| Compound | Symmetry | Functional | Density [g cm⁻³] | Cohesive energy per atom [eV/atom] | Total density of states (TDOS) at E_F [per eV per atom] |
|---|---|---|---|---|---|
| MnN₂Sc₂ | I4/mmm, tetragonal | r²SCAN | 4.66 | 5.80 | 0.258 |